At the DFT (r2SCAN) level, LaZnSi [P6₃/mmc] shows a formation energy of -0.7 eV/atom.
At the DFT-PBEsol level, MgCd₅S₄Se₂ [Cm] shows a formation energy of -0.7 eV/atom.
According to MACE-MPA-0+D3(BJ) (machine-learned potential), ordered Ga₀.₂₅Sc₀.₇₅N [R3̄m] has a formation energy of -1.6 eV/atom.
According to DFT (r2SCAN), Sc₃NiCu₂ [P4/mmm] has a formation energy of -0.4 eV/atom.
At the mBEEF level, LaZn₄Ag₂ [I4/mmm] (remark: doubtful: it includes the strain energy of another functional's geometry) shows a formation energy of -0.3 eV/atom.
At the SevenNet-0 (machine-learned potential) level, V₆CoPd [Pm3̄] shows a formation energy of -0.2 eV/atom.
According to vdW-DF-cx, ScRhNiCd [F4̄3m] has a formation energy of -0.5 eV/atom.
According to hybrid DFT (HSE06), Ti₃FeIrGa₃ [P6̄] has a formation energy of -0.5 eV/atom.